Simulation summary

Calculations on NbCuK$_{2}$Se$_{4}$ (No. 70) with r²SCAN yield an elastic shear modulus of 9 GPa and a Young's modulus E of 24 GPa. With r²SCAN, we obtain for Y2Os (I4/mcm) an elastic shear modulus of 29 GPa and a Young's modulus E of 79 GPa. Calculations on Tb4Rh7Sb6 (Im-3m) with r2SCAN+rVV10 yield an elastic shear modulus of 64 GPa and a Young's modulus E of 165 GPa. With r²SCAN, we obtain for BiSr$_{3}$O$_{6}$ (No. 148) an elastic shear modulus of 26 GPa and a Young's modulus E of 71 GPa.